- Sc4C2SSe (space group P-6m2), (11-20) surface, 8.6 Å film: DFT (LDA) electron affinity 4.22 eV
- ScPd2Ga(10-10) surface (space group P6_3/mmc), 3.7 Å thick layer: DFT-PBEsol surface energy 1.90 J/m2
- Sr3Pd2Sn3(010) surface (space group C2/m), 11.7 Å thick layer: DFT-HSE06 work function 3.64 eV
- RbScHgBr6(11-20) surface (space group P312), 3.5 Å thick layer: DFT-r2SCAN ionization energy 7.09 eV
- La2SeSTe4 (space group Amm2), sheet, 1 layer: MS0 density of states within about 0.2 eV of the Fermi level 0.163 states/eV per atom
- SnS (stannous sulfide) (space group P2_12_12_1), (010) surface plane, 14.8 Å thick layer: DFT-r2SCAN surface energy 0.33 J/m2
- LaYMg5Cd (space group P4/mmm): DFT-PBEsol volume 24.0 Å³/atom
- MoIn2SbO8 (space group Cmmm): optPBE-vdW (remark: not the ground state) largest spin moment on one atom 0.811 μB
- Y3Sn3Ge (space group Cmcm): PET-MAD-S 1.6 (machine-learned potential) volume 26.3 Å³/atom
- Y8FeGa2 (space group C2/m): DFT (LDA) density of states within about 0.4 eV of the Fermi level 1.029 states/eV per atom
- Ta2W (space group P-3m1), (10-10) surface, 7.9 Å film: HISS density of states within about 0.2 eV of the Fermi level 0.885 states/eV per atom
- CuGeAsS(11-20) surface (space group R3m), 5.7 Å thick layer: r²SCAN+SOC work function 5.25 eV
- NiAs-type SnCu, silicon-for-tin substitution, 1/16 substitution: r²SCAN+D3(BJ) substitution energy 0.59 eV
- CrBr2 (space group P42/mnm), (001) surface, 7.5 Å film: DFT-HSE06 net magnetic moment 1.33 μB/atom
- NbPd(101) surface (space group P4/mmm), 6.9 Å thick layer: DFT-r2SCAN work function 4.57 eV
- CoSn, (10-10) film, about 10 Å thick: BEEF-vdW density of states within about 0.2 eV of the Fermi level 1.353 states/eV per atom
- Ti4CuZn (space group P4/mmm), (110) surface, 10.3 Å film: DFT-PBEsol density of states within about 0.2 eV of the Fermi level 1.322 states/eV per atom
- ThOHCl (space group R-3m), neutral vacant chlorine site, supercell size: 32 atoms, reference: pure elements: r²SCAN+D4 formation energy 4.58 eV
- Nb2WSe2Te4 (space group P3m1), neutral Se vacancy (site 2 of 2), 36-atom cell: r²SCAN+rVV10 mean outward shift of the defect site's first shell of neighbours -0.006 Å, largest shift of a host atom 0.114 Å
- PbSn2S2Se (space group Cmc2_1): DFT-r2SCAN mean electron effective mass 0.34 m_e
- Ag5In (space group R3m), Hg substituting for In, 1 in 4: DFT-HSE06 (remark: doubtful) density of states within about 0.4 eV of the Fermi level 0.238 states/eV per atom
- CaAl2Te4(100) surface (space group I422), 16.0 Å thick layer: DFT-PBEsol ionization energy 5.50 eV
- Ti4InSnC2(11-20) surface (space group P-6m2), 4.7 Å thick layer: DFT-r2SCAN work function 3.68 eV
- ThAsS(100) surface (space group P4/nmm), 9.9 Å thick layer: r²SCAN+SOC (remark: doubtful: it includes the strain energy of another functional's geometry) surface energy 1.05 J/m2